DFT results

When the Ti-Al pair (Ti_Hf–Al_Hf) in monoclinic hafnium oxide (space group P21/c) (charge 0, spin 1/2, about C1 symmetry, nucleus: O with 1 Al at 2.10 Å, 1 Ti at 2.24 Å and 1 Hf at 2.26 Å, with the most spin) is calculated with DD-PBE0 on HSE06 geometries (remark: a lower, rearranged state exists), the isotropic ¹⁷O hyperfine constant A_iso is -47.9 MHz, the A_dip(¹⁷O) (A∥ = A_iso + 2A_dip) is -128 MHz, the nuclear quadrupole coupling constant of ¹⁷O is -14.2 MHz and the spin density integrated over the atom's Voronoi cell is 0.879 electrons.
When the Y-C pair (Y_Al–C_O) in α-alumina (space group R-3c) (charge -1, spin 1/2, about C1 symmetry, nucleus: O with 3 Al at 1.81 to 1.95 Å and 1 Y at 2.12 Å, 4.2 Å from the atom with the most spin) is calculated with DD-PBE0 on HSE06 geometries, the isotropic ¹⁷O hyperfine constant A_iso is -9.99 MHz, the A_dip(¹⁷O) (A∥ = A_iso + 2A_dip) is -2.60 MHz, the nuclear quadrupole coupling constant of ¹⁷O is 3.16 MHz and the spin density integrated over the atom's Voronoi cell is 0.014 electrons.
When Si on Zr's site next to interstitial O in monoclinic ZrO2 (space group P21/c) (charge -1, spin 1/2, about C1 symmetry, nucleus: O with 1 O at 1.99 Å and 3 Zr at 2.16 to 2.17 Å, 1.99 Å from the atom with the most spin) is calculated with PBEsol on HSE06 geometries (remark: this charge is never the stable one), the isotropic ¹⁷O hyperfine constant A_iso is -42.7 MHz, the A_dip(¹⁷O) (A∥ = A_iso + 2A_dip) is -65.7 MHz, the nuclear quadrupole coupling constant of ¹⁷O is -5.12 MHz and the spin density integrated over the atom's Voronoi cell is 0.415 electrons.
When Ge on Y's site next to a vacancy of O in cubic Y2O3 (space group Ia-3) (charge -2, spin 1/2, on the Y site with 6 O at a mean 2.28 Å, about C1 symmetry, nucleus: O with 4 Y at 2.27 to 2.36 Å, 3.7 Å from the atom with the most spin) is calculated with HSE06, the isotropic ¹⁷O hyperfine constant A_iso is -8.15 MHz, the A_dip(¹⁷O) (A∥ = A_iso + 2A_dip) is -2.65 MHz, the nuclear quadrupole coupling constant of ¹⁷O is 0.77 MHz, the nuclear quadrupole coupling asymmetry η is 0.88, the spin density integrated over the atom's Voronoi cell is 0.034 electrons and the s contribution to the site's PAW-sphere spin magnetisation is 0.001 electrons.
We ran PBEsol on HSE06 geometries on the Na-N pair (Na_Mg–N_O) in rocksalt magnesium oxide (charge +3, spin 1/2, about C1 symmetry, nucleus: O with 1 N at 1.37 Å and 6 Mg at 2.18 to 2.47 Å, 1.37 Å from the atom with the most spin) and found that its isotropic ¹⁷O hyperfine constant A_iso is -6.26 MHz, its A_dip(¹⁷O) (A∥ = A_iso + 2A_dip) is -26.0 MHz, its nuclear quadrupole coupling constant of ¹⁷O is -11.7 MHz and its spin density integrated over the atom's Voronoi cell is 0.147 electrons.
We ran DD-PBE0 on HSE06 geometries on the N-B pair (N_O–B_Si) in zircon-type hafnium silicate (charge +3, spin 1/2, about C1 symmetry, nucleus: O with 1 N at 1.17 Å and 2 Hf at 2.43 to 2.59 Å, 1.17 Å from the atom with the most spin) and found that its isotropic ¹⁷O hyperfine constant A_iso is -12.2 MHz, its A_dip(¹⁷O) (A∥ = A_iso + 2A_dip) is -45.4 MHz, its nuclear quadrupole coupling constant of ¹⁷O is 7.57 MHz and its spin density integrated over the atom's Voronoi cell is 0.222 electrons.
When the Ga-As pair (Ga_Si–As_Si) in alpha-quartz silica (charge -1, spin 1/2, about C1 symmetry, nucleus: O with 1 As at 1.69 Å and 1 Ga at 1.82 Å, 1.69 Å from the atom with the most spin) is calculated with r²SCAN on HSE06 geometries (remark: this charge is never the stable one; in a test radical the isotropic part was over 25% off the all-electron value), the isotropic ¹⁷O hyperfine constant A_iso is -40.7 MHz and the A_dip(¹⁷O) (A∥ = A_iso + 2A_dip) is -6.63 MHz.
When the Ca-Al pair (Ca_Ga–Al_Ga) in monoclinic gallium oxide (charge +1, spin 1, on the Ga site with 6 O at a mean 2.00 Å and the Ga site with 6 O at a mean 2.00 Å, about C1 symmetry, nucleus: O with 2 Ga at 1.87 to 1.88 Å and 1 Al at 1.90 Å, 5.41 Å from the atom with the most spin) is calculated with PBEsol on HSE06 geometries, the isotropic ¹⁷O hyperfine constant A_iso is -5.87 MHz, the A_dip(¹⁷O) (A∥ = A_iso + 2A_dip) is -9.84 MHz, the nuclear quadrupole coupling constant of ¹⁷O is 4.61 MHz and the spin density integrated over the atom's Voronoi cell is 0.125 electrons.
We ran r²SCAN on HSE06 geometries on Tc at the Ti position in rutile titanium dioxide (space group P42/mnm) (charge +1, spin 1, about C2 symmetry, nucleus: O with 2 Ti at 1.95 to 1.96 Å and 1 Tc at 1.99 Å, 1.99 Å from the atom with the most spin, mean of 2 alike) (remark: in a test radical the isotropic part was over 25% off the all-electron value) and found that its isotropic ¹⁷O hyperfine constant A_iso is -4.84 MHz and its A_dip(¹⁷O) (A∥ = A_iso + 2A_dip) is 3.28 MHz.
We ran DD-PBE0 on HSE06 geometries on the N-N pair (N_O–N_O) in rutile germanium dioxide (charge 0, spin 1, about C2h symmetry, nucleus: O with 3 Ge at 1.88 to 1.90 Å, 2.69 Å from the atom with the most spin, mean of 4 alike) and found that its isotropic ¹⁷O hyperfine constant A_iso is -0.83 MHz, its A_dip(¹⁷O) (A∥ = A_iso + 2A_dip) is -1.16 MHz, its nuclear quadrupole coupling constant of ¹⁷O is 7.82 MHz and its spin density integrated over the atom's Voronoi cell is 0.011 electrons.
We ran r²SCAN on HSE06 geometries on Os at the Ti position in antiferrodistortive strontium titanate (charge -1, spin 1/2, about C4h symmetry, nucleus: O with 1 Ti at 1.85 Å, 1 Os at 2.02 Å and 4 Sr at 2.77 to 2.80 Å, 2.02 Å from the atom with the most spin, mean of 2 alike) (remark: some of the distortion may be the host's own; in a test radical the isotropic part was over 25% off the all-electron value) and found that its isotropic ¹⁷O hyperfine constant A_iso is -1.53 MHz and its A_dip(¹⁷O) (A∥ = A_iso + 2A_dip) is 0.94 MHz.
We ran PBEsol on HSE06 geometries on the Zr-Si pair (Zr_La–Si_La) in hexagonal lanthanum oxide (charge +1, spin 1/2, about Cs symmetry, nucleus: O with 5 La at 2.45 to 2.89 Å, 3.31 Å from the atom with the most spin, mean of 2 alike) (remark: this charge is never the stable one) and found that its isotropic ¹⁷O hyperfine constant A_iso is -6.05 MHz, its A_dip(¹⁷O) (A∥ = A_iso + 2A_dip) is -1.13 MHz, its nuclear quadrupole coupling constant of ¹⁷O is 0.82 MHz and its spin density integrated over the atom's Voronoi cell is 0.016 electrons.
We ran HSE06 on the Sn-O pair (Sn_Ga–O_As) in zincblende gallium arsenide (space group F-43m) (charge +1, spin 1/2, about C3v symmetry, nucleus: O with 3 Ga at 2.02 to 2.03 Å, part of the defect, 2.97 Å from the atom with the most spin) (remark: this charge is never the stable one) and found that its isotropic ¹⁷O hyperfine constant A_iso is -81.8 MHz, its A_dip(¹⁷O) (A∥ = A_iso + 2A_dip) is -10.7 MHz, its nuclear quadrupole coupling constant of ¹⁷O is 6.45 MHz, its nuclear quadrupole coupling asymmetry η is 0.00, its spin density integrated over the atom's Voronoi cell is 0.100 electrons and its s contribution to the site's PAW-sphere spin magnetisation is 0.009 electrons.
We ran HSE06 on Cr on In's site in bixbyite In2O3 (space group Ia-3) (charge +2, spin 1/2, on the In site with 6 O at a mean 2.19 Å, about C2 symmetry, nucleus: O with 1 Cr at 1.73 Å and 2 In at 2.38 to 2.49 Å, 1.73 Å from the atom with the most spin, mean of 2 alike) and found that its isotropic ¹⁷O hyperfine constant A_iso is 7.71 MHz, its A_dip(¹⁷O) (A∥ = A_iso + 2A_dip) is -8.25 MHz, its nuclear quadrupole coupling constant of ¹⁷O is -3.34 MHz, its nuclear quadrupole coupling asymmetry η is 0.74, its spin density integrated over the atom's Voronoi cell is -0.093 electrons and its s contribution to the site's PAW-sphere spin magnetisation is -0.002 electrons.
When Ag at the Hf position in HZO (HfZrO4) (space group Pc) (polar orthorhombic phase, Hf and Zr in alternate (001) planes, charge +1, spin 1, about C1 symmetry, nucleus: O with 1 Ag at 2.06 Å, 1 Hf at 2.20 Å and 2 Zr at 2.20 to 2.34 Å, 2.52 Å from the atom with the most spin) is calculated with PBEsol on HSE06 geometries (remark: a lower, rearranged state exists), the isotropic ¹⁷O hyperfine constant A_iso is -7.67 MHz, the A_dip(¹⁷O) (A∥ = A_iso + 2A_dip) is -5.37 MHz, the nuclear quadrupole coupling constant of ¹⁷O is -5.15 MHz and the spin density integrated over the atom's Voronoi cell is 0.090 electrons.
When the Cu-Al pair (Cu_Zn–Al_Zn) in wurtzite zinc oxide (space group P63mc) (charge +1, spin 1/2, about Cs symmetry, nucleus: O with 1 Al at 1.77 Å, 2 Zn at 2.01 to 2.02 Å and 1 Cu at 2.18 Å, 2.18 Å from the atom with the most spin) is calculated with PBEsol on HSE06 geometries, the isotropic ¹⁷O hyperfine constant A_iso is 1.29 MHz, the A_dip(¹⁷O) (A∥ = A_iso + 2A_dip) is -2.68 MHz, the nuclear quadrupole coupling constant of ¹⁷O is 1.05 MHz and the spin density integrated over the atom's Voronoi cell is 0.012 electrons.